DFT results

compound  symmetry  theory  volume [Å³/atom]
cubic copper cobalt tin sulfide Cu<sub>6</sub>CoSnS<sub>8</sub>  F-43m, #216  r2SCAN  18.2